According to LAK on r2SCAN geometries, a Ga atom (bonded to 4 O at 1.82 to 1.93 Å) in amorphous gallium-zinc oxide (2:1 Ga:Zn) (undefected host, quenched structure no. 4) (remark: such values missed their lab check; a learned potential made the glass) has a quadrupole coupling C_Q of ⁷¹Ga of -23.1 MHz. At the LAK on r2SCAN geometries level, a Ga atom (bonded to 4 O; 3.86 Å from the defect) at interstitial H (charge +1; as a hydroxyl; nearest metals Zn at 2.5 Å, Zn at 2.5 Å, Ga at 2.5 Å, In at 2.7 Å and In at 3.2 Å) in non-crystalline In–Ga–Zn oxide with [In]:[Ga]:[Zn] = 2:1:2 (remark: such values missed their lab check; a learned potential made the glass) shows a quadrupole coupling C_Q of ⁷¹Ga of 9.4 MHz. According to HSE06 on r2SCAN geometries, a Ga atom (bonded to 4 O; 3.94 Å from the defect) at interstitial H (charge +1; as a hydroxyl; nearest metals Ga at 2.2 Å, Ga at 2.4 Å, Ga at 2.7 Å, Ga at 2.7 Å and Ga at 2.8 Å) in amorphous indium-gallium oxide (1:2 In:Ga) (remark: such values missed their lab check; a learned potential made the glass; includes a lasting rearrangement of the glass) has a quadrupole coupling C_Q of ⁷¹Ga of 22.0 MHz. At the HSE06 on r2SCAN geometries level, a Ga atom (bonded to 5 O; 3.15 Å from the defect) at interstitial H (charge +1; as a hydroxyl; nearest metals Ga at 2.3 Å, Ga at 2.4 Å, Ga at 2.6 Å, Zn at 2.6 Å and Ga at 3.1 Å) in amorphous gallium-zinc oxide (5:1 Ga:Zn) (remark: such values missed their lab check; a learned potential made the glass) shows a quadrupole coupling C_Q of ⁷¹Ga of -12.1 MHz. At the LAK on r2SCAN geometries level, a Ga atom (bonded to 4 O; 2.44 Å from the defect) at interstitial H (charge +1; as a hydroxyl; nearest metals Ga at 2.4 Å, Ga at 2.5 Å, Ga at 2.8 Å, Ga at 3.0 Å and Ga at 3.1 Å) in amorphous Ga2O3 (remark: such values missed their lab check; a learned potential made the glass; includes a lasting rearrangement of the glass) shows a quadrupole coupling C_Q of ⁷¹Ga of -13.2 MHz. According to LAK on r2SCAN geometries, a Ga atom (bonded to 5 O; to 4 O without the defect; 3.92 Å from the defect) at interstitial H (charge -1; as H on metal; nearest metals Zn at 1.6 Å, In at 1.9 Å, Zn at 2.5 Å, Ga at 3.5 Å and Ga at 3.5 Å) in InGaZnO4 in the amorphous state (remark: such values missed their lab check; a learned potential made the glass; usually not the lowest form at this charge) has a quadrupole coupling C_Q of ⁷¹Ga of -23.9 MHz. According to r²SCAN, a Ga atom (bonded to 4 O; to 5 O without the defect; 3.67 Å from the defect) at an O vacancy (charge 0; the missing O was bonded to 3 Ga; nearest metals Ga at 1.5 Å, Ga at 1.8 Å, Ga at 2.4 Å, Ga at 2.9 Å and In at 3.6 Å) in amorphous In-Ga oxide (In:Ga = 1:5) (remark: such values missed their lab check; a learned potential made the glass) has a quadrupole coupling C_Q of ⁷¹Ga of 29.1 MHz and a field-gradient asymmetry η of 0.10. According to LAK on r2SCAN geometries, a Ga atom (bonded to 5 O at 1.88 to 2.06 Å) in amorphous indium-gallium oxide (2:1 In:Ga) (undefected host, quenched structure no. 4) (remark: such values missed their lab check; a learned potential made the glass) has a quadrupole coupling C_Q of ⁷¹Ga of -23.9 MHz.